r²SCAN gives a neutral Eu vacancy in EuMoO4Cl [C2/m] (28-atom cell) a net spin moment of the cell of 17 μB and a largest spin moment on one atom of 6.024 μB.
HSE predicts that a (010) slab of Pd5Te [#65] (11.5 Å thick film) has a work function of 4.7 eV.
GGA-PBEsol predicts that Y3TiGa12 [P4/mmm] has a density of states within about 0.4 eV of the Fermi level of 0.406 states/eV per atom.
WC predicts that ordered CsMg0.5Zn0.5AgS2 [#21] has a formation energy of -1.0 eV/atom.
r2SCAN0 gives Rb5CuSb2 [#166] a calculated band gap of 2.1 eV.
r²SCAN predicts that Ti_W (next to 8 W) in TaW3 [#123] (1 out of 24) has a substitution energy of 0.0 eV.
GGA-PBEsol predicts that the (101) surface of Sc5RhAg4 [P4/mmm] (13.0 Å film) has a work function of 3.5 eV.
r2SCAN+SOC gives W_V in V2MoIr [#225] (1 out of 16) a density of states within about 0.4 eV of the Fermi level of 1.107 states/eV per atom.
r²SCAN predicts that Cr2Ag2SbS6 [#12] has a hole mass (harmonic mean over directions) of 0.993 m_e, a shear modulus (Hill average) of 14.10 GPa, a Young's modulus (Hill average) of 38.92 GPa, a largest spin moment on one atom of 2.755 μB, a Poisson's ratio (Hill average) of 0.380 and a longitudinal speed of sound in a polycrystal of 4.158 km/s.
GGA-PBEsol gives Ba2CoNaN [#123] a density of states within about 0.4 eV of the Fermi level of 0.561 states/eV per atom.
r²SCAN gives Sb_Cd (site 1 of 2) in ordered Mg0.5Cd0.5Te [#8] (1 out of 12) a substitution energy of 2.5 eV.
r²SCAN predicts that Rh_Ag in L12 Pt3Ag (1 out of 8) has a density of states within about 0.4 eV of the Fermi level of 0.930 states/eV per atom.